According to r2SCAN+rVV10, a surface Mo atom (bonded to 10 Mo, and to N of the adsorbate; 0.1 Å above the adsorbate-free surface's top heavy atom) beside intact adsorbed NEt3 on bare Mo(110) (coverage 0.89 per nm²) has a Mo-Mo bond length (min) of 2.72 Å, a longest Mo–Mo bond length of 3.19 Å and a Mo–N(ads) bond length of 2.50 Å.